First-principles data

DFT (r2SCAN) run on amorphous phase of InGaZnO₄ (270 K/ps quench), Ga atom (bonded to 5 O; to 4 O without the defect; 3.69 Å from the defect) at an O vacancy holding two H (charge 0; as two H on metals; the missing O was bonded to 1 In, 1 Ga and 2 Zn; nearest metals Ga at 1.9 Å, Zn at 2.1 Å, Zn at 3.1 Å, In at 3.3 Å and In at 3.4 Å) (remark: not checked against measurements; a learned potential made the glass; includes a lasting rearrangement of the glass; with the core hole its sign may differ) finished: initial-state ΔBE(Ga 1s) vs. the Ga mean in the defect-free film = -0.10 eV, initial-state Ga 1s core-level shift (CLS) from the same atom's binding energy in the pristine structure = -0.02 eV
DFT (r2SCAN) run on a-In–Ga–Zn–O with cation ratio In:Ga:Zn = 3:1:1, Ga atom (bonded to 5 O; to 4 O without the defect; 3.50 Å from the defect) at interstitial H (charge -1; as a hydroxyl; nearest metals In at 2.7 Å, In at 2.8 Å, In at 2.9 Å, In at 3.0 Å and Zn at 3.1 Å) (remark: not checked against measurements; a learned potential made the glass; metals trap two of the electrons, and in HSE06 such forms are almost never as stable as charge +1; includes a lasting rearrangement of the glass; without the cell's charged background, about 0.2 eV higher per unit of positive charge; with the core hole its sign may differ) finished: initial-state ΔBE(Ga 1s) vs. the Ga mean in the defect-free film = 0.50 eV, initial-state Ga 1s core-level shift (CLS) from the same atom's binding energy in the pristine structure = 0.11 eV
DFT (r2SCAN) run on amorphous Ga-Zn oxide (Ga:Zn = 1:1), Ga atom (bonded to 4 O; 3.73 Å from the defect) at interstitial H (charge -1; as a hydroxyl; nearest metals Ga at 2.2 Å, Ga at 2.4 Å, Zn at 2.4 Å, Zn at 2.6 Å and Zn at 2.7 Å) (remark: not checked against measurements; a learned potential made the glass; metals trap two of the electrons, and in HSE06 such forms are almost never as stable as charge +1; includes a lasting rearrangement of the glass; without the cell's charged background, about 0.2 eV higher per unit of positive charge; with the core hole its sign may differ) finished: initial-state ΔBE(Ga 1s) vs. the Ga mean in the defect-free film = 0.54 eV, initial-state Ga 1s core-level shift (CLS) from the same atom's binding energy in the pristine structure = -0.03 eV
DFT (r2SCAN) run on amorphous In-Ga-Zn oxide (In:Ga:Zn = 2:1:1), Ga atom (neighbours O at 1.77, 1.86, 1.87 and 1.88 Å; nearest metal In at 2.76 Å; 2.41 Å from the defect) at an O vacancy (charge +2; the missing O was bonded to 2 In and 1 Ga; nearest metals In at 2.3 Å, Ga at 2.4 Å, In at 2.4 Å, In at 2.7 Å and Ga at 3.5 Å) (remark: not checked against measurements; a learned potential made the glass; includes a lasting rearrangement of the glass; without the cell's charged background, about 0.2 eV higher per unit of positive charge; with the core hole its sign may differ) finished: initial-state ΔBE(Ga 1s) vs. the Ga mean in the defect-free film = -0.09 eV, initial-state Ga 1s core-level shift (CLS) from the same atom's binding energy in the pristine structure = 0.21 eV
DFT (r2SCAN) run on amorphous indium gallium oxide with an atomic In:Ga ratio of 1:5, Ga atom (bonded to 4 O; 3.67 Å from the defect) at an O vacancy holding one H (charge -1; as H on metal; the missing O was bonded to 1 In and 2 Ga; nearest metals Ga at 1.9 Å, In at 2.0 Å, Ga at 2.4 Å, Ga at 3.4 Å and Ga at 3.6 Å) (remark: not checked against measurements; a learned potential made the glass; metals trap two of the electrons, and in HSE06 such forms are almost never as stable as charge +1; without the cell's charged background, about 0.2 eV higher per unit of positive charge; with the core hole its sign may differ) finished: initial-state ΔBE(Ga 1s) vs. the Ga mean in the defect-free film = -0.21 eV, initial-state Ga 1s core-level shift (CLS) from the same atom's binding energy in the pristine structure = 0.03 eV
DFT (r2SCAN) run on amorphous indium gallium oxide with an atomic In:Ga ratio of 1:1, Ga atom (bonded to 5 O; 3.19 Å from the defect) at an O vacancy holding two H (charge 0; as two H on metals; the missing O was bonded to 2 In and 1 Ga; nearest metals Ga at 1.9 Å, In at 2.1 Å, In at 2.2 Å, Ga at 3.6 Å and In at 3.7 Å) (remark: not checked against measurements; a learned potential made the glass; with the core hole its sign may differ) finished: initial-state ΔBE(Ga 1s) vs. the Ga mean in the defect-free film = -0.39 eV, initial-state Ga 1s core-level shift (CLS) from the same atom's binding energy in the pristine structure = -0.09 eV
DFT (r2SCAN) run on amorphous In-Ga-Zn oxide (In:Ga:Zn = 1:3:2), Ga atom (with a share of the trapped electrons; neighbours O at 1.92, 1.93 and 1.99 Å; nearest metal Zn at 2.52 Å; 1.44 Å from the defect) at an O vacancy (charge 0; the missing O was bonded to 1 In, 1 Ga and 1 Zn; nearest metals Ga at 1.4 Å, Zn at 1.6 Å, In at 2.4 Å, Ga at 3.1 Å and In at 3.4 Å) (remark: not checked against measurements; a learned potential made the glass; with the core hole its sign may differ) finished: initial-state ΔBE(Ga 1s) vs. the Ga mean in the defect-free film = 0.27 eV, initial-state Ga 1s core-level shift (CLS) from the same atom's binding energy in the pristine structure = 0.19 eV
DFT (r2SCAN) run on a-In–Ga–Zn–O with cation ratio In:Ga:Zn = 2:3:1, Ga atom (bonded to 4 O; 3.87 Å from the defect) at interstitial H (charge -1; as H on metal; nearest metals In at 1.8 Å, Ga at 1.8 Å, Zn at 2.8 Å, Ga at 3.0 Å and In at 3.1 Å) (remark: not checked against measurements; a learned potential made the glass; usually not the lowest form at this charge; without the cell's charged background, about 0.2 eV higher per unit of positive charge; with the core hole its sign may differ) finished: initial-state ΔBE(Ga 1s) vs. the Ga mean in the defect-free film = 0.25 eV, initial-state Ga 1s core-level shift (CLS) from the same atom's binding energy in the pristine structure = -0.01 eV
DFT (r2SCAN) run on amorphous In-Ga-Zn oxide (In:Ga:Zn = 1:2:1), Ga atom (bonded to 5 O; to 4 O without the defect; 2.55 Å from the defect) at an O vacancy holding two H (charge +2; as one H on metal and a hydroxyl; the missing O was bonded to 1 In, 2 Ga and 1 Zn; nearest metals Ga at 1.7 Å, Ga at 2.2 Å, In at 2.4 Å, Zn at 2.5 Å and Zn at 3.6 Å) (remark: not checked against measurements; a learned potential made the glass; without the cell's charged background, about 0.2 eV higher per unit of positive charge; with the core hole its sign may differ) finished: initial-state ΔBE(Ga 1s) vs. the Ga mean in the defect-free film = -0.03 eV, initial-state Ga 1s core-level shift (CLS) from the same atom's binding energy in the pristine structure = 0.28 eV
DFT (r2SCAN) run on non-crystalline Ga₂O₃, Ga atom (bonded to 4 O; 3.20 Å from the defect) at interstitial H (charge -1; as H on metal; nearest metals Ga at 1.6 Å, Ga at 2.0 Å, Ga at 2.7 Å, Ga at 2.8 Å and Ga at 3.2 Å) (remark: not checked against measurements; a learned potential made the glass; usually not the lowest form at this charge; without the cell's charged background, about 0.2 eV higher per unit of positive charge; with the core hole its sign may differ) finished: initial-state ΔBE(Ga 1s) vs. the Ga mean in the defect-free film = 0.07 eV, initial-state Ga 1s core-level shift (CLS) from the same atom's binding energy in the pristine structure = 0.04 eV
DFT (r2SCAN) run on amorphous Ga-Zn oxide (Ga:Zn = 1:2), Ga atom (bonded to 5 O; 3.73 Å from the defect) at an O vacancy (charge 0; the missing O was bonded to 2 Ga and 1 Zn; nearest metals Ga at 1.5 Å, Ga at 1.6 Å, Zn at 2.0 Å, Zn at 2.7 Å and Zn at 3.6 Å) (remark: not checked against measurements; a learned potential made the glass; with the core hole its sign may differ) finished: initial-state ΔBE(Ga 1s) vs. the Ga mean in the defect-free film = 0.07 eV, initial-state Ga 1s core-level shift (CLS) from the same atom's binding energy in the pristine structure = -0.07 eV
DFT (r2SCAN) run on amorphous gallium zinc oxide with an atomic Ga:Zn ratio of 2:1, Ga atom (bonded to 4 O; 2.89 Å from the defect) at interstitial H (charge -1; as H on metal; nearest metals Ga at 1.6 Å, Zn at 1.8 Å, Ga at 2.9 Å, Ga at 3.2 Å and Zn at 3.2 Å) (remark: not checked against measurements; a learned potential made the glass; usually not the lowest form at this charge; includes a lasting rearrangement of the glass; without the cell's charged background, about 0.2 eV higher per unit of positive charge; with the core hole its sign may differ) finished: initial-state ΔBE(Ga 1s) vs. the Ga mean in the defect-free film = 0.30 eV, initial-state Ga 1s core-level shift (CLS) from the same atom's binding energy in the pristine structure = -0.04 eV
DFT (r2SCAN) run on a-In–Ga–Zn–O with cation ratio In:Ga:Zn = 10:1:1, Ga atom (bonded to 4 O; 3.12 Å from the defect) at an O vacancy holding two H (charge 0; as two H on metals; the missing O was bonded to 3 In; nearest metals In at 1.7 Å, In at 2.3 Å, In at 2.3 Å, In at 3.1 Å and In at 3.6 Å) (remark: not checked against measurements; a learned potential made the glass; with the core hole its sign may differ) finished: initial-state ΔBE(Ga 1s) vs. the Ga mean in the defect-free film = -0.19 eV, initial-state Ga 1s core-level shift (CLS) from the same atom's binding energy in the pristine structure = 0.01 eV
DFT (r2SCAN) run on a-In–Ga–Zn–O with cation ratio In:Ga:Zn = 2:1:3, Ga atom (bonded to 4 O; 3.54 Å from the defect) at an O vacancy holding one H (charge +1; as H on metal; the missing O was bonded to 2 In, 1 Ga and 1 Zn; nearest metals In at 2.1 Å, In at 2.3 Å, Ga at 2.3 Å, Zn at 3.0 Å and Zn at 3.4 Å) (remark: not checked against measurements; a learned potential made the glass; without the cell's charged background, about 0.2 eV higher per unit of positive charge; with the core hole its sign may differ) finished: initial-state ΔBE(Ga 1s) vs. the Ga mean in the defect-free film = 0.06 eV, initial-state Ga 1s core-level shift (CLS) from the same atom's binding energy in the pristine structure = 0.20 eV
DFT (r2SCAN) run on a-In–Ga–Zn–O with cation ratio In:Ga:Zn = 1:1:4, Ga atom (bonded to 4 O and 1 H; to 5 O without the defect; 1.85 Å from the defect) at an O vacancy holding one H (charge -1; as H on metal; the missing O was bonded to 1 In, 1 Ga and 2 Zn; nearest metals Zn at 1.6 Å, In at 1.6 Å, Zn at 2.1 Å, Zn at 2.4 Å and Ga at 2.9 Å) (remark: not checked against measurements; a learned potential made the glass; it may ionize in a larger cell; metals trap two of the electrons, and in HSE06 such forms are almost never as stable as charge +1; without the cell's charged background, about 0.2 eV higher per unit of positive charge; with the core hole its sign may differ) finished: initial-state ΔBE(Ga 1s) vs. the Ga mean in the defect-free film = -0.07 eV, initial-state Ga 1s core-level shift (CLS) from the same atom's binding energy in the pristine structure = 0.07 eV
DFT (r2SCAN) run on amorphous In-Ga oxide (In:Ga = 1:2), Ga atom (bonded to 5 O; 3.69 Å from the defect) at an O vacancy holding one H (charge +1; as H on metal; the missing O was bonded to 1 In and 2 Ga; nearest metals Ga at 1.9 Å, Ga at 2.0 Å, In at 2.3 Å, In at 3.3 Å and Ga at 3.5 Å) (remark: not checked against measurements; a learned potential made the glass; without the cell's charged background, about 0.2 eV higher per unit of positive charge; with the core hole its sign may differ) finished: initial-state ΔBE(Ga 1s) vs. the Ga mean in the defect-free film = 0.10 eV, initial-state Ga 1s core-level shift (CLS) from the same atom's binding energy in the pristine structure = 0.10 eV
DFT (r2SCAN) run on amorphous indium gallium oxide with an atomic In:Ga ratio of 3:1, Ga atom (bonded to 5 O; 2.27 Å from the defect) at interstitial H (charge -1; as H on metal; nearest metals In at 1.7 Å, Ga at 2.3 Å, In at 3.0 Å, Ga at 3.2 Å and Ga at 3.2 Å) (remark: not checked against measurements; a learned potential made the glass; the structure isn't a minimum in HSE06; usually not the lowest form at this charge; includes a lasting rearrangement of the glass; without the cell's charged background, about 0.2 eV higher per unit of positive charge; with the core hole its sign may differ) finished: initial-state ΔBE(Ga 1s) vs. the Ga mean in the defect-free film = 0.38 eV, initial-state Ga 1s core-level shift (CLS) from the same atom's binding energy in the pristine structure = 0.46 eV
DFT (r2SCAN) run on amorphous gallium zinc oxide with an atomic Ga:Zn ratio of 5:1, Ga atom (bonded to 4 O; 3.30 Å from the defect) at an O vacancy holding one H (charge +1; as H on metal; the missing O was bonded to 2 Ga and 1 Zn; nearest metals Ga at 1.9 Å, Ga at 2.0 Å, Ga at 3.2 Å, Ga at 3.3 Å and Zn at 3.5 Å) (remark: not checked against measurements; a learned potential made the glass; without the cell's charged background, about 0.2 eV higher per unit of positive charge; with the core hole its sign may differ) finished: initial-state ΔBE(Ga 1s) vs. the Ga mean in the defect-free film = 0.13 eV, initial-state Ga 1s core-level shift (CLS) from the same atom's binding energy in the pristine structure = 0.05 eV